First-principles data

1. ordered Hf0.5Zr0.5O2 [Pc], tungsten-silicon pair (W_{Hf}–Si_{Hf}), polar orthorhombic phase, Hf and Zr in alternate (001) planes, charge -1, spin 3/2, about C1 symmetry, nucleus: W with 6 O at 2.06 to 2.18 Å, part of the defect and with the most spin: PBEsol on HSE06 geometries (remark: transition-metal guests' couplings missed their lab check; the orbital term is left out, and may be large; the isotropic part lacks core polarization) ¹⁸³W anisotropic HFCC (A∥ − A_iso)/2 2.87 MHz
2. monoclinic HfO2 [P21/c], vacancy-tungsten pair (V_{O}–W_{Hf}), charge -2, spin 1, on the O site with 3 Hf at a mean 2.08 Å, about C1 symmetry, nucleus: W with 4 O at 2.06 to 2.18 Å and 2 Hf at 2.75 to 2.77 Å, part of the defect and with the most spin: hybrid DFT (HSE06) (remark: transition-metal guests' couplings missed their lab check; the ground state is unsure; the orbital term is left out, and may be large; the isotropic part lacks core polarization; in a test radical the isotropic part was over 25% off the all-electron value) ¹⁸³W anisotropic HFCC (A∥ − A_iso)/2 13.1 MHz
3. zincblende GaAs [F-43m], tungsten atom occupying a gallium lattice site (W_{Ga}), charge +1, spin 1, about Td symmetry, nucleus: W with 4 As at 2.46 Å, part of the defect and with the most spin: r2SCAN on HSE06 geometries (remark: transition-metal guests' couplings missed their lab check; the orbital term is left out, and may be large; the isotropic part lacks core polarization; in a test radical the isotropic part was over 25% off the all-electron value) ¹⁸³W anisotropic HFCC (A∥ − A_iso)/2 0.00 MHz
4. 3C-SiC [F-43m], tungsten atom occupying a silicon lattice site (W_{Si}), 3C polytype, charge +1, spin 1/2, about D2d symmetry, nucleus: W with 4 C at 1.99 Å, part of the defect and with the most spin: r2SCAN on HSE06 geometries (remark: transition-metal guests' couplings missed their lab check; the orbital term is left out, and may be large; the isotropic part lacks core polarization; in a test radical the isotropic part was over 25% off the all-electron value) ¹⁸³W anisotropic HFCC (A∥ − A_iso)/2 -20.6 MHz